Calculations on orthorhombic GePd8V2 (Immm) with r²SCAN yield an absolute value of eQV_zz/h at the germanium nucleus of 36.0 MHz and a Ge NQR frequency ν_NQR (highest line) of 5.81 MHz.
Calculations on hexagonal HPbY (P-6m2) with r²SCAN yield an absolute value of eQV_zz/h at the hydrogen nucleus of 0.046 MHz and a H NQR frequency ν_NQR (highest line) of 0.034 MHz.
With r²SCAN, we obtain for tetragonal Au2CuZn (I-4m2) an absolute value of eQV_zz/h at the zinc nucleus of 1.32 MHz and a Zn NQR frequency ν_NQR (highest line) of 0.397 MHz.
Calculations on SrNi6Al12 (R-3m) with r²SCAN yield an absolute value of eQV_zz/h at the nickel nucleus of 3.75 MHz and a Ni NQR frequency ν_NQR (highest line) of 2.03 MHz.
With r²SCAN, we obtain for tetragonal CoLa2Mg2 (P4/mmm) an absolute value of eQV_zz/h at the cobalt nucleus of 122 MHz and a Co NQR frequency ν_NQR (highest line) of 26.2 MHz.
With r2SCAN+rVV10, we obtain for monoclinic AsLa6S2Se3 (C2/m) an absolute value of eQV_zz/h at the sulfur nucleus of 0.604 MHz and a S NQR frequency ν_NQR (highest line) of 0.315 MHz.
With r²SCAN, we obtain for orthorhombic B4MoV (Immm) an absolute value of eQV_zz/h at the molybdenum nucleus of 1.71 MHz, a Mo NQR frequency ν_NQR (highest line) of 0.465 MHz, an electric field gradient (EFG) V_zz at boron nuclei of 0.30 ×10²¹ V/m², a η of the EFG at B of 0.17, an absolute value of eQV_zz/h at the boron nucleus of 0.290 MHz and a B NQR frequency ν_NQR (highest line) of 0.146 MHz.
Calculations on Ca4CoO6 (R-3c) with r2SCAN+U yield an absolute value of eQV_zz/h at the oxygen nucleus of 6.23 MHz and an O NQR frequency ν_NQR (highest line) of 1.84 MHz.
With r²SCAN, we obtain for CaMg2Ga2 (I4/mmm) an absolute value of eQV_zz/h at the magnesium nucleus of 2.97 MHz, a Mg NQR frequency ν_NQR (highest line) of 0.891 MHz, an electric field gradient (EFG) V_zz at gallium nuclei of -3.68 ×10²¹ V/m², a η of the EFG at Ga of 0.00, an absolute value of eQV_zz/h at the gallium nucleus of 15.2 MHz and a Ga NQR frequency ν_NQR (highest line) of 7.60 MHz.
With r2SCAN+U, we obtain for SrLaFe2O6 (R32) an absolute value of eQV_zz/h at the lanthanum nucleus of 25.7 MHz, a La NQR frequency ν_NQR (highest line) of 5.51 MHz, an electric field gradient (EFG) V_zz at iron nuclei of 0.43 ×10²¹ V/m² and a η of the EFG at Fe of 0.00.
Calculations on orthorhombic CoCs2Se2 (Ibam) with r2SCAN+rVV10 yield an absolute value of eQV_zz/h at the cobalt nucleus of 20.7 MHz, a Co NQR frequency ν_NQR (highest line) of 4.23 MHz, an electric field gradient (EFG) V_zz at selenium nuclei of -8.69 ×10²¹ V/m² and a η of the EFG at Se of 0.05.
With r²SCAN, we obtain for monoclinic CK2O7PSc (P21/m) an absolute value of eQV_zz/h at the scandium nucleus of 8.67 MHz, a Sc NQR frequency ν_NQR (highest line) of 1.83 MHz, an electric field gradient (EFG) V_zz at carbon nuclei of 2.91 ×10²¹ V/m², a η of the EFG at C of 0.41, an electric field gradient (EFG) V_zz at phosphorus nuclei of -1.49 ×10²¹ V/m² and a η of the EFG at P of 0.13.